Simulation summary

Q: What does HSE06 hybrid DFT give for AgTiIO6 (space group P312)?
A: The theoretical band gap is 1.49 eV.

Task: estimate the r2SCAN+U result for Mn2MoO6 (space group Pnma).
Answer: theoretical band gap 1.59 eV

Task: estimate the r2SCAN+U result for CoCuB₂O₅ (space group P2₁/c).
Answer: theoretical band gap 1.27 eV

Task: estimate the r2SCAN meta-GGA result for Ge$_{2}$WO$_{5}$ (space group P$\bar{1}$).
Answer: theoretical band gap 0.47 eV